Computed values

interstitial oxygen near the interface between amorphous HfO2 and the underlying amorphous In2O3, layer: amorphous In2O3, distance from interface 2: 5.0 Å, bonded atoms: 2 In + 1 O (charge +2), 3 In (charge -2) | r2SCAN (remark: one site in one model; a metastable level in HSE06; the glass itself may hold the carrier; includes a wider rearrangement of the stack; not converged with the cell's size; the same calculation in HSE06 missed its lab check) | E(-1/-2) − E_V, with E_V of amorphous In2O3 0.93 eV